Simulation summary

gaseous Mo(NH2NH)Cp2Cl by PBE0-D3(BJ)//ωB97X-D3(BJ) -> energy of the triplet relative to the singlet 34.6 kJ/mol
wurtzite AlN (P63mc), Ca on Al's site next to interstitial H, net spin 1 μB at charge -1 and 0 μB at charge -2 by DD-r2SCAN (remark: one charge is never the lowest (negative U); the pair isn't bound at some charges; such barriers missed their lab check, and real ones can be far lower) -> classical capture barrier from the configuration-coordinate curves (electron capture at charge -1) 0.58 eV, Marcus capture barrier (electron capture at charge -1) 0.74 eV, Marcus capture barrier (hole capture at charge -2) 0.72 eV
fluorinated α-Al2O3(0001), with 10.2 F per nm², reaction Al(dmae)* + F* + Hdmae(g) → Al(dmae)2* + HF(g) (dmae = 2-dimethylaminoethoxide) at a top Al atom (originally bonded to 3 F and 3 O), in a rebuilt form of the surface, 1.37 nm² cell by rev-vdW-DF2//r2SCAN+rVV10 (remark: not checked against measurements; the surface has many rebuilt forms, and lower ones may exist) -> reaction energy of the ligand's uptake -0.34 eV
antipolar orthorhombic (Pbca) Hf0.5Zr0.5O2 with Sr on 3.12% of the cation sites and compensating vacancies on 1.56% of the O sites, clamped to the polar phase's (001) plane at -2% biaxial strain, in its own lowest orientation, one quasi-random Zr16Hf15SrO63 cell by r2SCAN+rVV10 -> effective coordination number of O 3.4, mean bond length of O 2.136 Å